Simulation summary

Cr on Ga's site in zinc-blende GaAs (space group F-43m) (charge -1, spin 2, about Cs symmetry, nucleus: Cr with 4 As at 2.48 to 2.51 Å, part of the defect and with the most spin) was studied in HSE06 (remark: transition-metal guests' couplings missed their lab check; the orbital term is left out, and may be large), where its principal ⁵³Cr hyperfine value (smallest in size) equals 6.28 MHz, its principal ⁵³Cr hyperfine value (middle in size) equals 16.6 MHz, its principal ⁵³Cr hyperfine value (largest in size) equals 19.3 MHz and its core-polarization part of the isotropic ⁵³Cr hyperfine coupling equals 50.6 MHz.